Task: estimate the GGA-PBEsol result for CdGeAs4P2 in P-6m2, hexagonal (at 3 GPa).
Answer: length of lattice vector a 3.558 Å, lattice parameter c 13.16 Å, D_calc 6.295 g cm⁻³, average distance from each atom to its closest neighbor 2.574 Å, shortest Ge–neighbor distance in the first coordination shell 2.661 Å and d_max from Ge to its first coordination shell 2.661 Å

Task: estimate the GGA-PBEsol result for Be12Co in I4/mmm (-0.5% biaxial strain in the (001) plane).
Answer: length of lattice vector a 7.092 Å, lattice parameter c 4.073 Å, D_calc 2.708 g cm⁻³, average distance from each atom to its closest neighbor 2.111 Å, shortest Be–neighbor distance in the first coordination shell 2.036 Å and d_max from Be to its first coordination shell 2.567 Å
In experiments on unstrained Be12Co (I4/mmm), the density is 2.493 g/cm³ (X-ray density). In experiments on unstrained Be12Co (ThMn12 type, I4/mmm), a = 7.237, c = 4.249 Å.

Task: estimate the GGA-PBE result for Pb3S2Se in I4/mmm.
Answer: length of lattice vector a 4.301 Å, lattice parameter c 18.23 Å, D_calc 7.532 g cm⁻³ and average distance from each atom to its closest neighbor 2.995 Å

Task: estimate the PBE+U result for Rb2MnFe3F10 in P-1, triclinic.
Answer: length of lattice vector a 6.578 Å, lattice parameter b 7.276 Å and lattice parameter c 7.480 Å